## gaseous LuMe, name: methyllutetium
CCSD(T)//ωB97X-D3(BJ) results
remark: not checked against measurements
vertical ionization energy: 6.53 eV
adiabatic ionisation energy: 6.56 eV

## ruthenium (space group #194), ledge along [0001] on the (10-10)-oriented surface, vicinal surface: (6-1-50), unreconstructed, step height: one layer, terrace width: 14.8 Å, terrace termination: short d12, edge termination: lowest PBEsol energy, min. CN: 7 (Ru), site average: Ru atoms with CN 8, r_cut = 3.15 Å
PBEsol results
outward relaxation perpendicular to the vicinal surface relative to the bulk-terminated position: -0.10 Å
average bond length change relative to bulk: -1.5 %
centre of the occupied d band (εd − EF): -2.68 eV

## gaseous TiCl2Br2, name: dibromodichlorotitanium
B2GP-PLYP-D3(BJ)//ωB97X-D3(BJ) results
remark: not checked against measurements
adiabatic ionisation energy: 10.45 eV
vertical first electron affinity: 2.11 eV
adiabatic electron affinity (EA_a): 2.64 eV
vertical electron detachment energy of the anion: 2.96 eV

## SiH2(NMe2)2 adsorbed on hydroxylated monoclinic HfO2(-111), with 2.3 terminal OH and 2.3 bridging OH per nm², coverage 0.76 × 10¹⁴ cm⁻², molecular state
rev-vdW-DF2//r²SCAN+rVV10 results
remark: not checked against measurements; a bond of the surface opens
adsorbate binding energy Eb (more negative = stronger binding): -1.06 eV

## non-crystalline Ga-Zn oxide of metal composition Ga:Zn = 1:1, O atom (bonded to 2 Ga and 2 Zn; 2.71 Å from the defect) at an O vacancy holding one H (charge +1; as H on metal; the missing O was bonded to 2 Ga and 1 Zn; nearest metals Zn at 1.9 Å, Ga at 2.1 Å, Ga at 2.2 Å, Ga at 3.2 Å and Zn at 3.2 Å)
HSE06 on r²SCAN geometries results
remark: such values missed their lab check; a learned potential made the glass
C_Q (e²qQ/h) of ¹⁷O: -2.50 MHz

## gas-phase dissociation ScCp → Sc + Cp
r²SCAN-D4//ωB97X-D3(BJ) results
remark: not checked against measurements
BDE(0 K): 3.94 eV

## β-silicon nitride, point defect Vac_Si, charge 0, spin 1, about Cs symmetry, nucleus: Si with 4 N at 1.70 to 1.74 Å, 1.7 Å from the atom with the most spin, mean of 2 alike
PBEsol on HSE06 geometries results
net spin within the atom's Voronoi cell: 0.006 electrons

## amorphous InGaZnO4 (cooled at 270 K/ps), O atom (bonded to 2 In and 3 Zn; to 1 In and 3 Zn without the defect; 1.83 Å from the defect) at interstitial H (charge -1; as a hydroxyl; nearest metals Zn at 2.2 Å, Zn at 2.3 Å, In at 2.5 Å, In at 2.6 Å and In at 2.7 Å)
LAK on r²SCAN geometries results
remark: such values missed their lab check; a learned potential made the glass; metals trap two of the electrons, and in HSE06 such forms are almost never as stable as charge +1; includes a lasting rearrangement of the glass
C_Q (e²qQ/h) of ¹⁷O: -2.44 MHz